DFT results

At the SevenNet-l3i5 (machine-learned potential) level, Sr2MoCdO6 (space group Fm-3m) shows a K$_0$ of 123 GPa.
At the SevenNet-l3i5 (machine-learned potential) level, Lu2NBi (space group P4/nmm) shows a lowest ω$_{opt}$(Γ) (< 0 if imaginary) of 39.01 cm^-1.
At the DFT-PBEsol level, Fe2S3 (space group P21/m) shows a heat of formation of -0.55 eV atom⁻¹.
At the DFT-r2SCAN level, Ti$_4$CdC$_2$As (space group #187) shows a calculated band gap E$_g$ of 0.00 eV.